crystal	system	functional	remark	result
Re_2/AlN(10-10) (clean surface)	lowest-energy isomer identified, without surface reaction	r²SCAN+rVV10	this method missed its lab check	E<sub>b</sub>/n relative to isolated adatoms (positive = attractive) 1.67 eV; dissociation energy for loss of one atom as an isolated adatom 3.34 eV; excess energy per atom relative to the bulk metal 3.56 eV; average binding energy per atom of the supported cluster, free-atom reference (positive = bound) 4.40 eV
Sb_4/TaC(100) (clean surface)	lowest-energy isomer identified, without surface reaction	r²SCAN+rVV10	this method missed its lab check	E<sub>b</sub>/n relative to isolated adatoms (positive = attractive) -0.29 eV; dissociation energy for loss of one atom as an isolated adatom -0.26 eV; average binding energy per atom of the supported cluster, free-atom reference (positive = bound) 3.08 eV; ΔE of fission into supported clusters of size 2 and 2 1.03 eV
a 2-atom Nb cluster on hydroxylated α-Al2O3(0001), with 15.3 bridging OH per nm²	lowest form found, unreacted with the surface	r²SCAN+rVV10	this method missed its lab check; may include a change of the surface itself; rests on an intact structure that is metastable against reacting with the surface	E<sub>b</sub>/n relative to isolated adatoms (positive = attractive) 1.35 eV; dissociation energy for loss of one atom as an isolated adatom 2.69 eV; excess energy per atom relative to the bulk metal 3.95 eV; average binding energy per atom of the supported cluster, free-atom reference (positive = bound) 2.81 eV
Zn_2 cluster supported on bare rutile TiO<sub>2</sub>(110)	lowest-energy isomer identified, without surface reaction	r²SCAN+rVV10	this method missed its lab check; depends on the slab's thickness	E<sub>b</sub>/n relative to isolated adatoms (positive = attractive) 0.51 eV; dissociation energy for loss of one atom as an isolated adatom 1.02 eV; excess energy per atom relative to the bulk metal 0.78 eV; average binding energy per atom of the supported cluster, free-atom reference (positive = bound) 0.90 eV
In6 adsorbed on single-layer 1T-SnS<sub>2</sub>	lowest-energy isomer identified, without surface reaction	HSE06+D3(BJ)//r²SCAN+rVV10	the same calculation in r2SCAN+rVV10 missed its lab check; a larger cell may hold a lower, longer shape; rests on an intact structure that is metastable against reacting with the surface	E<sub>b</sub>/n relative to isolated adatoms (positive = attractive) 0.00 eV; average binding energy per atom of the supported cluster, free-atom reference (positive = bound) 2.34 eV; ΔE of fission into supported clusters of size 4 and 2 0.61 eV
cluster of 5 aluminum atoms on adsorbate-free CoSi<sub>2</sub>(111) whose surface is a Si-Co-Si trilayer	lowest-energy isomer identified, without surface reaction	r²SCAN+rVV10	this method missed its lab check; the flat form isn't level	E<sub>b</sub>/n relative to isolated adatoms (positive = attractive) -0.67 eV; dissociation energy for loss of one atom as an isolated adatom -1.45 eV; excess energy per atom relative to the bulk metal -0.36 eV; average binding energy per atom of the supported cluster, free-atom reference (positive = bound) 4.10 eV; ΔE of fission into supported clusters of size 3 and 2 -0.01 eV
a 6-atom Co cluster on bare monoclinic WO3(001)	lowest form found, unreacted with the surface	HSE06+D3(BJ)//r²SCAN+rVV10	the same calculation in r2SCAN+rVV10 missed its lab check; may include a change of the surface itself; an atom lies within the surface; includes the cost of raising sunken adatoms to the surface; the program warned about an electronic state; the flat form isn't level	E<sub>b</sub>/n relative to isolated adatoms (positive = attractive) -0.97 eV
Fe_4 on Si(111):CH<sub>3</sub>, one CH<sub>3</sub> per outermost Si atom	lowest-energy isomer identified, without surface reaction	rev-vdW-DF2	the same calculation in r2SCAN+rVV10 missed its lab check; may include a change of the surface itself; an atom lies within the surface; the lowest form lies wholly beneath the top layer; a cluster reacted with the surface in this method; the flat form isn't level	E<sub>b</sub>/n relative to isolated adatoms (positive = attractive) 0.50 eV; dissociation energy for loss of one atom as an isolated adatom 1.22 eV; excess energy per atom relative to the bulk metal 1.20 eV; average binding energy per atom of the supported cluster, free-atom reference (positive = bound) 3.84 eV; ΔE of fission into supported clusters of size 2 and 2 1.54 eV
cluster of 6 Fe atoms on pristine, unpassivated wurtzite ZnO(10-10)	lowest-energy isomer identified, without surface reaction	rev-vdW-DF2	the same calculation in r2SCAN+rVV10 missed its lab check; a larger cell may hold a lower, longer shape; rests on an intact structure that is metastable against reacting with the surface; the flat form isn't level	E<sub>b</sub>/n relative to isolated adatoms (positive = attractive) 1.08 eV; dissociation energy for loss of one atom as an isolated adatom 1.21 eV; excess energy per atom relative to the bulk metal 1.53 eV; average binding energy per atom of the supported cluster, free-atom reference (positive = bound) 3.50 eV; ΔE of fission into supported clusters of size 4 and 2 1.95 eV; ΔE of fission into supported clusters of size 3 and 3 1.58 eV
a 6-atom Pd cluster on W(110), with half a layer of O in threefold hollows (2×1)	lowest form found, unreacted with the surface	r²SCAN+rVV10	this method missed its lab check; a larger cell may hold a lower, longer shape; the flat form isn't level	E<sub>b</sub>/n relative to isolated adatoms (positive = attractive) -0.21 eV; average binding energy per atom of the supported cluster, free-atom reference (positive = bound) 4.01 eV
cluster of 4 Nb atoms on Mo(110)	lowest-energy isomer identified, without surface reaction	r²SCAN+rVV10	this method missed its lab check	E<sub>b</sub>/n relative to isolated adatoms (positive = attractive) 0.54 eV; dissociation energy for loss of one atom as an isolated adatom 0.90 eV; excess energy per atom relative to the bulk metal 0.21 eV; average binding energy per atom of the supported cluster, free-atom reference (positive = bound) 6.55 eV; ΔE of fission into supported clusters of size 2 and 2 1.10 eV
Ta_n cluster (n = 4) on silylated α-cristobalite SiO<sub>2</sub>(101) (OSiMe3 coverage 2.4 nm⁻², OH coverage 2.4 nm⁻²)	lowest-energy isomer identified, without surface reaction	DFT-PBEsol	the same calculation in r2SCAN+rVV10 missed its lab check; an atom lies within the surface; may include a change of the surface itself; includes the cost of raising sunken adatoms to the surface; rests on an intact structure that is metastable against reacting with the surface; the flat form isn't level	E<sub>b</sub>/n relative to isolated adatoms (positive = attractive) 4.34 eV